Calculated properties

B1WC gives tetragonal In₃AlBi₄ in P4̄m2 (remark: doubtful: the run may have ended in a false, metastable or unconverged electronic or spin state) a calculated Eg (direct) of 0.405 eV.
HSE06 hybrid DFT predicts that tetragonal Zr₂CN in I4₁/amd has a cell volume per atom of 12 Å^3/atom.
r2SCAN+D3(BJ) predicts that rhombohedral ScSb₃Se₂Te₄ in R3m (remark: without LO-TO splitting) has a highest optical phonon frequency at Γ of 244 cm^-1.
DFT (PBEsol) predicts that tetragonal YRhCoP₂ in I4̄m2 (using the CaRhCoP₂ cell parameters) has a total magnetic moment per atom of 0.1 μB/atom.
PET-OMat-S (machine-learned potential) gives In2BP3 in I-4m2 (remark: without LO-TO splitting) a highest optical phonon frequency at Γ of 585 cm^-1.
DFT (PBEsol) gives Gd6Ga2CO in Fm-3m (remark: doubtful: the cell and its end members may not have kept one structure) a Gd₃GaO–Gd₃GaC mixing energy (Pm3̄m endmembers as reference) of -39.40 meV/atom.
SevenNet-l3i5 (machine-learned potential) predicts that tetragonal NbVW in I4mm has a cell volume per atom of 16 Å^3/atom.
r2SCAN meta-GGA gives tetragonal Ti₄Cu in I4/mmm (remark: doubtful) a phonon-limited in-plane resistivity ρab at 300 K of 130.8 μΩ-cm, a phonon contribution to the c-axis resistivity at 300 K of 131.1 μΩ-cm, a λ of 2.214 and an electron MFP at 300 K of 1.594 nm.
HSEsol+SOC predicts that CdYAl4 in Immm has a calculated band-gap energy of 0.0 eV.
r2SCAN+rVV10 gives AcZn2PN4 in I-42m (+0.75% biaxial strain in the (100) plane) a calculated Eg (direct) of 2.186 eV.
DFT (PBEsol) predicts that orthorhombic ZrTiPbO₂ in Cmcm has a density of states within about 0.4 eV of the Fermi energy of 0.612 states/eV per atom, a spin polarisation of the electronic states near the Fermi level of 24.74 % and a largest local spin magnetic moment μ_spin of 0.433 μ_B.
HSE06 hybrid DFT gives trigonal SrYPt₂Zn₂ in P3̄m1 a calculated band-gap energy of 0.0 eV.